Q: What does DFT (r2SCAN) give for YPt2Al [P63/mmc]?
A: The unit-cell parameter a is 4.312 Å, the unit-cell parameter c is 9.261 Å, the D_calc is 11.27 g/cm3, the mean nearest-neighbor separation is 2.686 Å and the min. internuclear distance is 2.602 Å.

Task: estimate the DFT (r2SCAN) result for substitutional magnesium on the aluminum site (Mg_{Al}) (site 1 of 4) in Al₇P₆As [Imm2] (1 out of 14).
Answer: unit-cell parameter a 3.893 Å, lattice constant b 27.48 Å, unit-cell parameter c 5.529 Å, average distance from the dopant site to its 4 nearest neighbors 2.522 Å and per-atom volume change ΔV/V0 1.210 %

Task: estimate the DFT (r2SCAN) result for Mg₇Sc [I4/mmm].
Answer: unit-cell parameter a 4.502 Å and unit-cell parameter c 17.96 Å

Task: estimate the DFT (r2SCAN) result for IrPd₃Al₄ [R3].
Answer: unit-cell parameter a 6.911 Å and unit-cell parameter c 8.296 Å

Task: estimate the hybrid DFT (HSE06) result for substitutional tin on the arsenic site (Sn_{As}) (site 1 of 2) in Rb₂As₂SSe₃ [P1] (1 out of 8).
Answer: unit-cell parameter a 6.798 Å, lattice constant b 6.923 Å, unit-cell parameter c 7.043 Å, average distance from the dopant site to its 4 nearest neighbors 2.657 Å and per-atom volume change ΔV/V0 2.105 %

Q: What does DFT (r2SCAN) give for In4Ga4As3Sb5 [Cm]?
A: The unit-cell parameter a is 17.43 Å, the lattice constant b is 8.723 Å, the unit-cell parameter c is 6.199 Å and the cell angle beta (conventional cell) is 90.01 deg.

Task: estimate the DFT (r2SCAN) result for substitutional selenium on the arsenic site (Se_{As}) in Ra₂HgAs₂ [P4/mbm] (1 out of 12).
Answer: unit-cell parameter a 8.653 Å, unit-cell parameter c 4.628 Å, ⟨dNN⟩ at the dopant site 2.477 Å and per-atom volume change ΔV/V0 0.081 %

Task: estimate the DFT (r2SCAN) result for ordered Ga₀.₆₂₅Al₀.₃₇₅Sb [Pm].
Answer: unit-cell parameter a 7.530 Å, lattice constant b 8.698 Å and unit-cell parameter c 7.530 Å